First-principles data

crystal  symmetry  system  method  volume per atom [Å³/atom]
Sr6AsP2At3  C2/m  uniaxial strain ε = -1% along [100]  DFT-PBEsol  34.9
C4F6  R-3m  at 1.5 GPa  r2SCAN+D3(BJ)  12.0
CaZrPb2O6  F-43m  -  SevenNet-l3i5 (machine-learned potential)  15.1
TaSn2SSe5  P3m1  -2.25% isotropic strain within the (0001) plane  rev-vdW-DF2  23.5